Computed values

[HSE06-D3(BJ) on r²SCAN+rVV10 geometries] lone Se atom on monolayer h-BN (free-standing) with an SW (5-7-7-5) defect, the relaxed defect's two sides differ, and one is called the upper, at its deepest site (remark: bonds of the sheet break open; new bonds form within the sheet; a lower site may be missing; the atom heals the defect): calculated Γ–Γ electronic gap with 72 membrane atoms per supercell = 3.61 eV
[r²SCAN+rVV10 with HSE06 band edges] wurtzite CdSe (P63mc), Er on Cd's site (remark: a further charge may be stable; this method missed its lab check): most positive stable charge = 1 e, lowest stable charge state = 0.00 e
[rev-vdW-DF2] clean Ir(111) surface, band of the Ir-F stretch of F bonded to Ir (mixed with the skeletal bend at B bonded to two F and Ir; one mode per cell) at the reacting site before the step F* + BF2* → BF3 (earlier: BF3 dissociates at its bond to F), computational cell 1.0 nm² in area: average interatomic distance in the bonds that stretch = 1.990 angstrom
[PBE0-D3(BJ)/SMD//B3LYP-D4 with 12 explicit outer waters] [HfF(OH)3(H2O)3] = [HfF(OH)4(H2O)]⁻ + H2O + H⁺ in water (remark: the same calculation in ωB97M-V/SMD missed its lab check; the method's mean absolute error on like measurements is 2.2 log units): acidity constant pK_a at 25 °C = 4.3
[DD-r²SCAN] monoclinic hafnium(IV) oxide (P2_1/c, monoclinic), (V_{O}–Y_{Hf}) defect complex, 3-coordinate O site, mean O–Hf bond length 2.08 Å, spin-only moments 1 μB (charge 0) and 0 μB (charge -1): configuration coordinate displacement ΔQ for the 0/-1 transition = 2.68 amu^½ Å, maximum atomic displacement between charge states 0 and -1 = 0.13 angstrom
[r²SCAN+rVV10//rev-vdW-DF2] the reaction CH3CH2CH2* → CH3CHCH2* + H* on Al-terminated D023-ZrAl3(110) (remark: the same calculation in rev-vdW-DF2 missed its lab check): barrier height from the adsorbed reactant to the transition state = 1.05 eV
[r2SCAN] an extra C atom in amorphous Ru70Ta30, in one cell, at the most stable site, with nearby atoms Ru 1.98, Ru 2.01, Ru 2.12, Ru 2.14, Ta 2.15, Ta 2.31 Å away, without zero-point energy (remark: not checked against measurements; a learned potential made the glass): heat of solution per atom at the most favorable site, relative to diamond = -0.27 eV
[HISS] wurtzite zinc monoxide, P_{O}, μ_tot(q = +7) = 0 μB, μ_tot(q = +6) = 1 μB (remark: it has rearranged away from the named sites; the same atoms are lower as another defect; an unsure charge correction; from an extrapolated curve; such values missed their lab check): reorganisation energy λ for q = +6, starting at the q = +7 equilibrium geometry = 1.29 eV
[RPBE//rev-vdW-DF2] CH3CH(CH3)OH on Cp-precovered Mo(110) (2.3 Cp/nm²), slab area 1.75 × 10⁻¹⁴ cm² per cell (remark: the same calculation in rev-vdW-DF2 missed its lab check on clean surfaces): surface binding energy of the adsorbate, E_b (negative if bound) = 0.53 eV
[r²SCAN+rVV10 + harmonic transition-state theory on rescaled r²SCAN geometries and vibrations] zirconium(IV) carbide (ZrC) (Fm-3m, cubic), diffusion of interstitial oxygen, in its equilibrium configuration O kicks out a host C atom and occupies its site (remark: not checked against measurements; most of the impurity would be trapped at vacancies, so a measured diffusivity would be lower; reaching this path from the most stable site may cost more): log10 diffusivity (m²/s, T = 100 °C) = -38.6, log10 diffusivity (m²/s, T = 400 °C) = -24.8, log10 diffusivity (m²/s, T = 800 °C) = -18.4, diffusion activation energy Q (from the slope of the Arrhenius plot at 400 °C) = 2.29 eV, base-10 logarithm of the Arrhenius prefactor for diffusion in m²/s at 400 °C = -7.7
[DD-PBE0 on HSE06 geometries] tetragonal SrTiO3 (I4/mcm), Ru on Ti's site, charge -1, spin 1/2, about C4h symmetry, nucleus: Ti with 6 O at 1.90 to 1.99 Å, 3.88 Å from the atom with the most spin, mean of 4 alike (remark: hardly checked against measurements for such a metal; some of the distortion may be the host's own): ⁴⁷Ti isotropic hyperfine coupling constant = 0.89 MHz, axial component of the ⁴⁷Ti hyperfine tensor, (A∥ − a_iso)/2 = 0.23 MHz
[r2SCAN] (Zn, W)-codoped w-GaN with Zn on 6.25% and W on 2.08% of cation sites, zero stress, single Ga44Zn3WN48 SQS, lowest-energy unconstrained switching path found, 48 f.u. reversed (remark: not checked against measurements): ΔE_sw (switching barrier) = 103.9 meV per formula unit
[RPBE//rev-vdW-DF2] the reaction SiH4* → SiH3* + H* on Si-terminated HfSi(210) (axes b < c < a) (remark: not checked against measurements): reaction energy at infinite separation of the adsorbed species = 0.07 eV
[HSE06 on r²SCAN geometries] amorphous oxide of In and Ga in the atomic ratio 1:2, Ga atom (bonded to 4 O; to 5 O without the defect; 2.52 Å from the defect) at an O vacancy (charge +2; the missing O was bonded to 1 In and 2 Ga; nearest metals Ga at 2.4 Å, In at 2.5 Å, Ga at 2.5 Å, In at 3.1 Å and Ga at 3.6 Å) (remark: such values missed their lab check; a learned potential made the glass; includes a lasting rearrangement of the glass; the sign means little, as η is near 1): C_Q (e²qQ/h) of ⁷¹Ga = 14.2 MHz
[ωB97M-V without VV10//ωB97X-D3(BJ)] gaseous NbCl5(OMe2), name: pentachloro(dimethyl ether)niobium (remark: not checked against measurements): static isotropic electronic polarizability α_iso = 22.6 Å3
[PBEsol on HSE06 geometries] wurtzite GaN (P63mc), Mn on Ga's site next to interstitial Be, charge +2, spin 2, about Cs symmetry, nucleus: Ga with 4 N at 1.94 to 1.98 Å, 3.22 Å from the atom with the most spin (remark: the isotropic part lacks core polarization): isotropic hyperfine parameter a(⁶⁹Ga) = 20.7 MHz, anisotropic part (A∥ − a_iso)/2 of the ⁶⁹Ga hyperfine interaction = 1.12 MHz
[PBEsol on HSE06 geometries] ZrSiO4 (I41/amd), P on Si's site next to P on Si's site, charge +1, spin 1/2, about Cs symmetry, nucleus: Si with 4 O at 1.61 to 1.63 Å, 3.65 Å from the atom with the most spin, mean of 2 alike (remark: this charge is never the stable one): spin-up minus spin-down electron count in the atom's Voronoi cell = 0.005 electrons
[r²SCAN+rVV10] isolated Cs atom on substrate-free 1T-PtS2 single layer with a cross-layer S vacancy pair on nearest-neighbour top and bottom sites, at its adsorption site: q_Bader(Cs) = 0.88 e, Hirshfeld-partitioned spin magnetization on Cs = 0.01 μ_B, net spin magnetization = 1 μ_B, d_min(Cs–Pt) = 3.72 angstrom
[HISS] O vacancy with added N near the interface of orthorhombic HfO2(100) on amorphous SiO2, orthorhombic HfO2 side, distance to interface 1 = 0.3 Å (remark: one site in one model; shallow levels aren't counted; the defect moves or rebonds away from this site; includes a wider rearrangement of the stack; a more oxidized form may be more stable): stable charge state with the Fermi level at the VBM of orthorhombic HfO2 = 5 e, lowest-formation-energy charge state at the CBM of orthorhombic HfO2 = -1 e
[HSE06 on r²SCAN geometries] amorphous In-Ga-Zn oxide (In:Ga:Zn = 1:4:1), In atom (bonded to 5 O; to 6 O without the defect; 2.48 Å from the defect) at an O vacancy (charge 0; the missing O was bonded to 1 In and 3 Ga; nearest metals Ga at 1.5 Å, Ga at 2.0 Å, Ga at 2.4 Å, In at 2.5 Å and Ga at 3.2 Å) (remark: such values missed their lab check, which had only other elements; a learned potential made the glass): indium-115 quadrupolar coupling C_Q = 215 MHz
[r²SCAN+rVV10] α-cristobalite SiO2(101) surface with 4.9 single silanol groups/nm², reaction O-Al(OiPr)2* + H2O → O-Al(OH)(OiPr)* + iPrOH (co-reactant's ligand exchange; following O-H* + Al(OiPr)3 → O-Al(OiPr)2* + iPrOH; the grafted Al is bonded to one O and one OH of the surface), simulation box cross-sectional area: 1.63 nm2 (remark: this method missed its lab check on barriers; the path ends above the lowest product, and the step's own rise may be far lower): effective barrier with desorption included (largest climb from any state to a later one along the reaction path) = 2.27 eV
[r²SCAN+rVV10] Zn/Sn co-doped zinc-blende AlN (4.17% Zn and 4.17% Sn, as fractions of cation sites), stress-free, Al44Zn2Sn2N48 SQS supercell, one configuration: average Bader charge of Al = 2.49 e, average Bader charge of Sn = 2.00 e, average Bader charge of Zn = 1.07 e, average Bader charge of N = -2.41 e
[LC-ωPBE] As dangling bond backed by two Ga and one As, near the Al2O3/As-terminated GaAs(001) interface, 1.2 Å into the GaAs from interface 1, the upper As-terminated (001) face of GaAs against Al2O3, total charge 0, reaction: As• + HF → As-F + H (remark: one path at one site in one model; the dangling bond's spin starts on another atom; the released atom ends up bonded, not free; an end point may not be fully relaxed; the path dips below its start; not checked against measurements): ΔE_IS vs. DB⁰ + HF(g) = -0.43 eV
[CCSD(T)//ωB97X-D3(BJ)] vapor-phase ligand metathesis of WO2Cl2 with SiH(CH3)3 giving WH(O)2Cl and SiCl(CH3)3 (remark: not checked against measurements): enthalpy change from reactants to products at 298 K = 14.2 kJ mol⁻¹